{"formula": "SiO2(101) (α-cristobalite, 4.9 Si-H/nm²)", "case": "methoxo(methyl)bis(methylcyclopentadienyl)hafnium adsorbed, supercell area of 1.63 nm²", "xc": "r2SCAN+rVV10", "remark": "not checked against measurements", "ΔE_ads for the molecularly adsorbed state (negative = stable) [eV]": -0.60}
{"formula": "amorphous HfO2 film surface with an areal OH density of 6.7/nm²", "case": "Hf(NO3)4 adsorbed on a full inhibitor layer of (dimethylamino)trimethylsilane (bound by SiMe3(NMe2) + H* → SiC3H9* + C2H7N; 2.5 per nm²), cell footprint 1.19 nm², gas pressure set to 10 Pa", "xc": "transition-state theory on HSE06-D3(BJ)//r2SCAN+rVV10", "remark": "not checked against measurements; it binds more strongly between the inhibitors; one patch of a glass that a learned potential made; rates may be too high at low temperature; with estimated vibrations", "log10 of the fractional coverage of physisorbed or chemisorbed intact molecules in equilibrium with the gas at 250 °C, not counting reactions": -8.1}
{"formula": "pristine TiN(100)", "case": "reaction [C6H5N]H* + TiBr4 → [C6H5N]TiBr3* + HBr at a full inhibitor layer of aniline (bound by aniline → C6H6N* + ½ H2; 4.5 per nm²), less one molecule per cell,, supercell area of 1.78 nm²", "xc": "r2SCAN+rVV10", "remark": "not checked against measurements; from a constrained structure, not a true saddle; the top may be a constrained point on the way into the layer", "apparent activation energy relative to the separated reactants [eV]": -0.16}
{"formula": "Ru(10-10) (clean surface)", "case": "reaction Hf(NMe2)4 → Hf(NMe2)3* + NMe2* (Hf(NMe2)4 = tetrakis(dimethylamido)hafnium), supercell area of 0.92 nm²", "xc": "r2SCAN+rVV10", "remark": "crowded by its periodic images; r2SCAN+rVV10's magnetism here may be an artefact", "Bader charge of the reacting Hf atom at the transition state [e]": 2.13, "Bader charge of the reacting N atom at the transition state [e]": -1.07}
{"formula": "bare Cu(111)", "case": "reaction HfCl4 → HfCl3* + Cl* at a full inhibitor layer of isopropanol (bound by iPrOH → C3H7O* + ½ H2; 3.4 per nm²), less one molecule per cell,, 1.48 nm² cell", "xc": "r2SCAN+rVV10", "remark": "not checked against measurements; a lower path may exist", "apparent activation energy relative to the separated reactants [eV]": -0.82, "reaction barrier from the adsorbed state [eV]": 0.27, "E_TS(inhibited) − E_TS(uninhibited), each at its best site [eV]": 0.29}
{"formula": "W(110) (clean surface)", "case": "reaction Ru(acac)3 → C15H20O6Ru* + H* (by C-H scission; Ru(acac)3 = tris(acetylacetonato)ruthenium), cell footprint 1.48 nm², gas pressure set to 10 Pa", "xc": "transition-state theory on rev-vdW-DF2//r2SCAN+rVV10", "remark": "this method missed its lab check on sticking probabilities; a lower path may exist; assumes that the H is carried off; crowded by its periodic images; the adsorbed molecule has a nearly broken bond", "log10(net TOF / s⁻¹) at 150 °C, without competing reactions": -7.6, "log10(net TOF / s⁻¹) at 250 °C, without competing reactions": -3.4, "log10(net TOF / s⁻¹) at 350 °C, without competing reactions": -0.5, "log10(net TOF / s⁻¹) at 450 °C, without competing reactions": 1.6}
{"formula": "a-Si3N4 with 4.3 NH2/nm² and 4.3 NH/nm²", "case": "tricarbonyl(trimethylenemethane)ruthenium adsorbed on a full inhibitor layer of phenol (bound by phenol → C6H5O* + H*; 1.7 per nm²), supercell area of 1.16 nm²", "xc": "rev-vdW-DF2//r2SCAN+rVV10", "remark": "not checked against measurements; one patch of a glass that a learned potential made; the slab has a lower form", "ΔE_ads for the molecularly adsorbed state (negative = stable) [eV]": -0.64}
{"formula": "bare Mo(110)", "case": "reaction Mo(CO)6 → Mo(CO)5* + CO* at a full inhibitor layer of octylphosphonic acid (bound by OctPO3H2 → PC8H18O3* + ½ H2; 5.9 per nm²), 1.54 nm² cell", "xc": "r2SCAN+rVV10", "remark": "not checked against measurements; from a constrained structure, not a true saddle; the inhibitors move aside, over an unknown barrier", "apparent activation energy relative to the separated reactants [eV]": 13.35, "reaction barrier from the adsorbed state [eV]": 13.73, "E_TS(inhibited) − E_TS(uninhibited), each at its best site [eV]": 18.67}